HSE run on BaNd2PtO5 [P4/mbm] (remark: 4f levels left out) finished: theoretical VBM–CBM gap = 3.74 eV
HSEsol run on HfBrCl [P21/m] finished: theoretical VBM–CBM gap = 1.15 eV
r²SCAN run on KNaCrO4 [P-1], no spin finished: theoretical VBM–CBM gap = 3.38 eV
HSE run on theta-Al2O3 [C2/m] finished: theoretical VBM–CBM gap = 6.57 eV; vs lab value: band gap 7.4 eV (θ)
HSE run on stannite Cu2ZnGeS4 [I-42m] finished: theoretical VBM–CBM gap = 1.71 eV; vs lab value: band gap 2.25 eV (stannite, 300 K, direct)
r2SCAN+rVV10 run on ScHCl2 [C2/m] finished: theoretical VBM–CBM gap = 3.32 eV
GW (G0W0 from r2SCAN) run on WSeBr4 [I4] finished: theoretical VBM–CBM gap = 2.55 eV
HSE run on rubidium strontium fluoride (RbSrF3) [Pnma] finished: theoretical VBM–CBM gap = 8.34 eV